Simulation summary

Dy2SiTe in Pm by r2SCAN → Fermi-level DOS projected onto Dy d orbitals 0.20 per eV per Dy atom